DFT results

InGaSe3 (space group P3m1, No. 156) by r2SCAN+rVV10 → ΔE_f -0.67 eV atom⁻¹
RhGa5 (space group I4/mcm, No. 140) by r²SCAN → bulk modulus K 96 GPa